Simulation summary

r²SCAN+rVV10 run on amorphous HfO2 with 6.7 F per nm², reaction MoCl5 → MoCl4* + Cl*, 1.19 nm² cell (remark: one patch of a glass that a learned potential made; the slab has a lower form) finished: Bader charge of the reacting O atom at the transition state = -0.98 e, Bader charge of the reacting Hf atom at the transition state = 2.72 e, Bader charge of the reacting Mo atom at the transition state = 2.22 e, Bader charge of the reacting Cl atom at the transition state = -0.67 e
r²SCAN+rVV10 run on methylated amorphous SiO2 with 2.8 × 10¹⁴ Si-CH3/cm² and 1.4 × 10¹⁴ OH/cm² (SiOCH model), reaction C3H9Si* + HNMe2 → C5H15NSi + H* (HNMe2 = dimethylamine) at a full inhibitor layer of (dimethylamino)trimethylsilane (bound by SiMe3(NMe2) + H* → SiC3H9* + C2H7N; 0.7 per nm²), slab cell with a surface area of 1.45 nm² (remark: one patch of a glass that a learned potential made; the slab may have a lower form) finished: Bader charge of the reacting O atom at the transition state = -1.60 e, Bader charge of the reacting Si atom at the transition state = 2.97 e, Bader charge of the reacting N atom at the transition state = -1.36 e, Bader charge of the reacting H atom at the transition state = 0.52 e
r²SCAN+rVV10 run on hydroxylated rutile SnO2(110) with terminal and bridging OH at 4.7 and 4.7 per nm² respectively, reaction Ru(tmm)(CO)3 → Ru(tmm)(CO)2* + CO (Ru(tmm)(CO)3 = tricarbonyl(trimethylenemethane)ruthenium) at a full inhibitor layer of (dimethylamino)trimethylsilane (bound by SiMe3(NMe2) + H* → SiC3H9* + C2H7N; 2.3 per nm²), less one molecule per cell,, slab cell with a surface area of 1.29 nm² (remark: an unconfirmed saddle; sensitive to the slab's thickness) finished: Bader charge of the reacting O atom at the transition state = -1.25 e, Bader charge of the reacting Ru atom at the transition state = 0.88 e, Bader charge of the reacting C atom at the transition state = 1.10 e
r²SCAN+rVV10 run on amorphous WO3 with 4.1 OH per nm² (a model of tungsten's native oxide), reaction O-H* + Hf(NMe2)4 → O-Hf(NMe2)3* + HNMe2 (Hf(NMe2)4 = tetrakis(dimethylamido)hafnium) at a full inhibitor layer of butylphosphonic acid (bound by BuPO3H2 + OH* → PC4H10O3* + H2O; 1.4 per nm²), 1.46 nm² cell (remark: an unconfirmed saddle; may be too low, as electrons probably enter the slab's coarsely sampled conduction band; one patch of a glass that a learned potential made) finished: Bader charge of the reacting O atom at the transition state = -1.28 e, Bader charge of the reacting H atom at the transition state = 0.59 e, Bader charge of the reacting Hf atom at the transition state = 2.57 e, Bader charge of the reacting N atom at the transition state = -1.25 e
r²SCAN+rVV10 run on amorphous MoO3 with 4.1 × 10¹⁴ OH/cm² (model of Mo native oxide), reaction C6H11* + H2 → C6H12 + H* at a full inhibitor layer of 3-hexyne (bound by hexyne + H* → C6H11*; 2.7 per nm²), slab cell with a surface area of 1.46 nm² (remark: one patch of a glass that a learned potential made) finished: Bader charge of the reacting O atom at the transition state = -0.84 e, Bader charge of the reacting C atom at the transition state = -0.37 e
r²SCAN+rVV10 run on disordered RuO2 layer on Ru(0001), with 3.8 OH per nm² (a model of ruthenium's native oxide), reaction O-H* + HfCp2Cl2 → O-Hf(C5H5)2Cl* + HCl (HfCp2Cl2 = dichlorobis(cyclopentadienyl)hafnium), 1.57 nm² cell (remark: one patch of a glass that a learned potential made) finished: Bader charge of the reacting O atom at the transition state = -1.13 e, Bader charge of the reacting H atom at the transition state = 0.47 e, Bader charge of the reacting Hf atom at the transition state = 2.31 e, Bader charge of the reacting Cl atom at the transition state = -0.57 e
r²SCAN+rVV10 run on bare TiN(100) surface, reaction [C2H3O2]* + Mo(CO)6 → [C2H3O2]Mo(CO)5* + CO at a full inhibitor layer of acetic acid (bound by AcOH → C2H3O2* + ½ H2; 5.6 per nm²), less one molecule per cell,, slab cell with a surface area of 1.78 nm² finished: Bader charge of the reacting O atom at the transition state = -1.27 e, Bader charge of the reacting Mo atom at the transition state = 1.41 e, Bader charge of the reacting C atom at the transition state = 0.98 e
r²SCAN+rVV10 run on amorphous Al2O3 with 7.2 OH/nm², reaction [C8H11O2Si]* + Mo(CO)6 → [C8H11O2Si]Mo(CO)5* + CO at a full inhibitor layer of trimethoxy(phenyl)silane (bound by SiPh(OMe)3 + H* → SiC8H11O2* + CH4O; 1.8 per nm²), slab cell with a surface area of 1.11 nm² (remark: one patch of a glass that a learned potential made; the slab has a lower form) finished: Bader charge of the reacting O atom at the transition state = -1.40 e, Bader charge of the reacting Mo atom at the transition state = 1.44 e, Bader charge of the reacting C atom at the transition state = 1.13 e
r²SCAN+rVV10 run on wz-CoO(0001) with 5.7 bridging OH nm⁻², as a model of the native oxide on cobalt, reaction O-[C3H9Si]* + Hf(NMe2)4 → O-Hf(NMe2)3* + [C3H9Si]NMe2 (Hf(NMe2)4 = tetrakis(dimethylamido)hafnium) at a full inhibitor layer of (dimethylamino)trimethylsilane (bound by SiMe3(NMe2) + H* → SiC3H9* + C2H7N; 2.8 per nm²), less one molecule per cell,, slab cell with a surface area of 1.40 nm² finished: Bader charge of the reacting O atom at the transition state = -1.32 e, Bader charge of the reacting Si atom at the transition state = 2.97 e, Bader charge of the reacting Hf atom at the transition state = 2.56 e, Bader charge of the reacting N atom at the transition state = -1.42 e
r²SCAN+rVV10 run on bare Ru(10-10), reaction RuO4 → RuO3* + O*, 0.92 nm² cell (remark: other bonds change too; r2SCAN+rVV10's magnetism here may be an artefact) finished: Bader charge of the reacting O atom at the transition state = -0.85 e
r²SCAN+rVV10 run on hydroxylated (0001) face of hexagonal wurtzite ZnO with OH in bridging positions at 5.6 groups per nm², reaction C6H6N* + H* → aniline at a full inhibitor layer of aniline (bound by aniline + OH* → C6H6N* + H2O; 4.9 per nm²), slab cell with a surface area of 1.44 nm² (remark: the polar slab has an unscreened field) finished: Bader charge of the reacting O atom at the transition state = -1.20 e, Bader charge of the reacting H atom at the transition state = 0.51 e, Bader charge of the reacting N atom at the transition state = -1.21 e
r²SCAN+rVV10 run on amorphous InGaZnO4 with 6.9 OH/nm², reaction Hf(NEtMe)4 → Hf(NEtMe)3* + NEtMe* (Hf(NEtMe)4 = tetrakis(ethylmethylamido)hafnium), slab cell with a surface area of 2.33 nm² (remark: one patch of a glass that a learned potential made; the slab has a lower form) finished: Bader charge of the reacting O atom at the transition state = -1.27 e, Bader charge of the reacting Zn atom at the transition state = 1.32 e, Bader charge of the reacting Hf atom at the transition state = 2.51 e, Bader charge of the reacting N atom at the transition state = -1.25 e